| Crystal | Space group | System | Functional | Remark | Result |
|---|---|---|---|---|---|
| NiCuIn₄ | P4/mmm, no. 123 | - | r2SCAN+SOC | - | density of states within about 0.2 eV of the Fermi level 0.343 states/eV per atom |
| BaAg₂SnS₂Se₂ | C2, no. 5 | +1% biaxial strain parallel to (001) | HSE06 | - | longest distance from Ag to its first shell of neighbours 3.178 Å; strain normal to the (001) plane -0.772 % |
| ZnZr3 | Pmmn | - | WC | - | density of states within about 0.2 eV of the Fermi level 1.010 states/eV per atom |
| ScInN₂ | R3̄m, no. 166 | +2.4% biaxial strain parallel to (0001) | r2SCAN | - | energy relative to the unstrained cell 18.32 meV/atom; mean in-plane stress, positive in tension 10.02 GPa |
| SrAgZn₂In | Imm2, no. 44 | - | LDA | doubtful: it includes the strain energy of another functional's geometry | formation energy -0.2 eV per atom |
| hafnium ditelluride (HfTe₂) | P3̄m1, no. 164 | external pressure of 1 GPa | rVV10 | - | volume 31 Å³ per atom |
| Li₃Pb | Fm3̄m, no. 225 | external pressure of 3 GPa | PBEsol | - | lowest optical phonon at the zone centre (negative if imaginary) 228.4 cm⁻¹ |
| LiZnPO4 | I-4 | -0.5% uniaxial strain along [100] | DD-r2SCANH | - | calculated smallest direct gap 9.601 eV |
| YNiSi2 | R-3m | - | r2SCAN | - | resistivity times mean free path, ρλ (in the basal plane) 15.03 10⁻¹⁶ Ω m²; resistivity times mean free path, ρλ (along c) 17.30 10⁻¹⁶ Ω m² |
| Cd₄HgZnSe₆ | P3m1, no. 156 | - | Stillinger-Weber (force field) | without LO-TO splitting | highest zone-center phonon frequency 309 cm⁻¹ |
| In5Al2As5P2 | R3m | - | PBEsol | without LO-TO splitting | highest zone-center phonon frequency 373 cm⁻¹ |
| InScGe₂O₇ | C2, no. 5 | - | r2SCAN | - | mean electron effective mass 0.39 electron masses |